DFT results

| compound | case | method | remark | Ru 3d5/2 core-level shift with respect to the substrate line [eV] |
|---|---|---|---|---|
| pristine RuAl (110) facet | surface Ru atom (bonded to 6 Al and 4 Ru, and to N of the adsorbate; 0.2 Å above the adsorbate-free surface's top heavy atom) beside intact adsorbed HNEtMe, coverage 1.00 per nm² | RPBE ΔSCF on r2SCAN+rVV10 geometries | its lab check passed, but had no case like this | 0.17 |